Al2Zn3Y in P6/mmm by PBEsol (remark: without LO-TO splitting) -> highest Γ-point phonon frequency 344 cm-1
W in Pm-3n, +1% uniaxial strain along [110] by EAM (force field) (remark: without LO-TO splitting) -> highest Γ-point phonon frequency 208 cm-1
B2PAs in Pmc21, +1.2% biaxial strain in the (001) plane by r²SCAN (remark: without LO-TO splitting) -> highest Γ-point phonon frequency 760 cm-1
LaBrClI in Pm by r²SCAN (remark: without LO-TO splitting) -> highest Γ-point phonon frequency 211 cm-1